First-principles data

formula  space group  system  theory  result
HfZr$_{3}$Pd$_{2}$  Fd$\bar{3}$m, #227  (110) slab  DFT (r2SCAN)  E$_{ad}$ of H using r²SCAN -1.31 eV
Tl2WO6  Aea2  -  DFT (r2SCAN)  bulk modulus 81 GPa
Cs$_{2}$(N$_{3}$)I  I4/mmm, #139  -  r2SCAN+rVV10  net magnetization 0.00 μ_B/atom
Cs$_{2}$Ba$_{2}$Mn$_{3}$TeO$_{12}$  P$\bar{3}$m1, #164  -  r2SCAN+U  net magnetization 0.00 μ_B/atom